Computed values

r2SCAN gives neutral H in an interstitial position in Ba-Y-Ag-Bi compound Ba2YAg3Bi4 (P-4m2) (30-atom supercell, referenced to the pure elements) a defect formation energy of -0.59 eV. r2SCAN gives a neutral Sn-on-Ge antisite (site 5 of 5) in SnSi4Ge5 (Imm2) (30-atom cell, from the pure elements) a defect formation energy of 0.32 eV. TM gives a neutral Ta vacancy in Be-Ta compound Be17Ta2 (R-3m) (38-atom cell, Be-rich growth conditions) (remark: doubtful: it includes the strain energy of another functional's geometry) a defect formation energy of 2.19 eV. PBEsol predicts that a neutral Si-on-Co antisite (12-fold site) in Co6ZrSi4 (P-6m2) (33-atom cell, from the pure elements) has a defect formation energy of 0.95 eV.